| crystal | space group | case | functional | result |
|---|---|---|---|---|
| Ag2PbGeS4 | Ama2 | electrons | HSE06 + SOC | Seebeck coefficient at 600 K (doping 1e+18 per cm³) -658 μV/K; Seebeck coefficient at 600 K (doping 1e+19 per cm³) -460 μV/K; Seebeck coefficient at 600 K (doping 1e+20 per cm³) -266 μV/K; Seebeck coefficient at 600 K (doping 1e+21 per cm³) -94 μV/K |
| MgZnTe2 | P-4m2 | electrons | r²SCAN + SOC | Seebeck coefficient at 600 K (doping 1e+18 per cm³) -384 μV/K; Seebeck coefficient at 600 K (doping 1e+19 per cm³) -209 μV/K; Seebeck coefficient at 600 K (doping 1e+20 per cm³) -112 μV/K |